Calculated properties

r²SCAN+rVV10 gives Rh replacing Sn (Rh_Sn) in NaCl-type SnSe (1 out of 27) (remark: doubtful: it includes the strain energy of another functional's geometry) a ΔE_sub of 1.62 eV. r2SCAN gives Ta substituting for Hf in Zn2HfO4 (space group Pbam) (1 in 4) (remark: doubtful: two programs disagree under PBEsol) a ΔE_sub of 3.28 eV. optB86b-vdW predicts that I replacing S (I_S) (site 1 of 2) in a sheet of Pt₃TeS₄Se (1 out of 16) (remark: doubtful: it includes the strain energy of another functional's geometry) has a ΔE_sub of 0.55 eV. SevenNet-0 (machine-learned potential) gives K substituting for Mo in MoP (space group P3m1) (1 in 18) a ΔE_sub of 3.88 eV. r²SCAN+SOC predicts that Ge replacing Sb (Ge_Sb) in Zn₃SbI₃ (space group Pm, No. 6) (1 out of 4) (remark: doubtful: it includes the strain energy of another functional's geometry) has a ΔE_sub of 1.22 eV. PET-OMat-S+D3(BJ) (machine-learned potential) predicts that Ir replacing Si (Ir_Si) (site 2 of 2) in SiSe₂ (space group P2₁/c, No. 14) (1 out of 8) has a ΔE_sub of 2.67 eV. r2SCAN predicts that Ba replacing Rb (Ba_Rb) (9-fold site) in RbBr₄ (space group P1, No. 1) (1 out of 6) has a ΔE_sub of -2.34 eV. HSE06 predicts that Te replacing S (Te_S) in Cu₂ZnSnS₄ (space group I4̄, No. 82) (1 out of 16) has a ΔE_sub of 0.87 eV.